crystal & space group & functional & remark & result \\
\hline
HgAs2 & P-3m1 & r²SCAN with spin–orbit coupling & The undoped crystal's own electrons and holes change the coefficient by 10 μV/K or more up to 10¹⁸ per cm³ at 300 K, up to 10¹⁹ at 600 K and up to 10²⁰ at 900 K, and the second set's often at heavier doping and lower temperature too. Those values, of which some even have their sign reversed, hang on the gap, and on giving electrons and holes the same relaxation time. r2SCAN usually makes a gap too narrow. HSE06 gives these bands a gap of 0.26 eV & undoped Seebeck coefficient with scattering by density of states (300 K) -106 μV/K; undoped Seebeck coefficient with scattering by density of states (600 K) -63 μV/K; undoped Seebeck coefficient with scattering by density of states (900 K) -38 μV/K \\
monoclinic AgBi2Se3Cl & P21/m, monoclinic & HSE06 with spin–orbit coupling & - & undoped Seebeck coefficient with scattering by density of states (600 K) -596 μV/K; undoped Seebeck coefficient with scattering by density of states (900 K) -358 μV/K \\
tetragonal CuAl3P2Se2 & P-4m2, tetragonal & HSE06 with spin–orbit coupling & - & undoped Seebeck coefficient with scattering by density of states (900 K) -961 μV/K \\
YAgSeS & P21 & HSE06 with spin–orbit coupling & - & undoped Seebeck coefficient with scattering by density of states (900 K) -129 μV/K \\
trigonal LiYCu2P2 & P-3m1, trigonal & HSE06 with spin–orbit coupling & - & undoped Seebeck coefficient with scattering by density of states (300 K) -6 μV/K; undoped Seebeck coefficient with scattering by density of states (600 K) -9 μV/K; undoped Seebeck coefficient with scattering by density of states (900 K) -11 μV/K \\
tetragonal LiBeP & P4/nmm, tetragonal & r²SCAN with spin–orbit coupling & - & undoped Seebeck coefficient with scattering by density of states (900 K) -694 μV/K \\
orthorhombic YWN3 & Ama2, orthorhombic & r²SCAN with spin–orbit coupling & - & undoped Seebeck coefficient with scattering by density of states (900 K) -857 μV/K \\
orthorhombic Y2GeTaN5 & Cmc21, orthorhombic & HSE06 with spin–orbit coupling & - & undoped Seebeck coefficient with scattering by density of states (600 K) -711 μV/K; undoped Seebeck coefficient with scattering by density of states (900 K) -544 μV/K \\
tetragonal Hg2CdZnS4 & I-42m, tetragonal & HSE06 with spin–orbit coupling & - & undoped Seebeck coefficient with scattering by density of states (900 K) -751 μV/K \\
orthorhombic BaCaZnTe3 & Cmcm, orthorhombic & HSE06 with spin–orbit coupling & - & undoped Seebeck coefficient with scattering by density of states (900 K) -676 μV/K \\
rhombohedral HgGa4As4Se & R3m, rhombohedral & r²SCAN with spin–orbit coupling & The undoped crystal's own electrons and holes change the coefficient by 10 μV/K or more up to 10¹⁸ per cm³ at 600 K and up to 10¹⁹ at 900 K, and the second set's often at heavier doping and lower temperature too. Those values, of which some even have their sign reversed, hang on the gap, and on giving electrons and holes the same relaxation time. r2SCAN usually makes a gap too narrow. HSE06 gives these bands a gap of 0.90 eV & undoped Seebeck coefficient with scattering by density of states (300 K) -790 μV/K; undoped Seebeck coefficient with scattering by density of states (600 K) -382 μV/K; undoped Seebeck coefficient with scattering by density of states (900 K) -245 μV/K \\
trigonal Ca3Te2S & P-3m1, trigonal & HSE06 with spin–orbit coupling & - & undoped Seebeck coefficient with scattering by density of states (900 K) 250 μV/K \\
delafossite AgRhO2 & R-3m, rhombohedral & r²SCAN with spin–orbit coupling & The undoped crystal's own electrons and holes change the coefficient by 10 μV/K or more up to 10¹⁸ per cm³ at 600 K and up to 10¹⁹ at 900 K, and the second set's often at heavier doping and lower temperature too. Those values, of which some even have their sign reversed, hang on the gap, and on giving electrons and holes the same relaxation time. r2SCAN usually makes a gap too narrow. HSE06 gives these bands a gap of 2.12 eV & undoped Seebeck coefficient with scattering by density of states (600 K) -735 μV/K; undoped Seebeck coefficient with scattering by density of states (900 K) -506 μV/K \\
Cd3O2S & Cc & r²SCAN with spin–orbit coupling & The undoped crystal's own electrons and holes change the coefficient by 10 μV/K or more up to 10¹⁹ per cm³ at 600 K and up to 10²⁰ at 900 K, and the second set's often at heavier doping and lower temperature too. Those values, of which some even have their sign reversed, hang on the gap, and on giving electrons and holes the same relaxation time. r2SCAN usually makes a gap too narrow. HSE06 gives these bands a gap of 1.14 eV & undoped Seebeck coefficient with scattering by density of states (300 K) -663 μV/K; undoped Seebeck coefficient with scattering by density of states (600 K) -301 μV/K; undoped Seebeck coefficient with scattering by density of states (900 K) -186 μV/K \\
orthorhombic Ca2Pd2Ge & Fdd2, orthorhombic & HSE06 with spin–orbit coupling & - & undoped Seebeck coefficient with scattering by density of states (300 K) 45 μV/K; undoped Seebeck coefficient with scattering by density of states (600 K) 62 μV/K; undoped Seebeck coefficient with scattering by density of states (900 K) 55 μV/K \\
monoclinic AgCuO2 & C2/m, monoclinic & HSE06 with spin–orbit coupling & - & undoped Seebeck coefficient with scattering by density of states (600 K) -271 μV/K; undoped Seebeck coefficient with scattering by density of states (900 K) -216 μV/K \\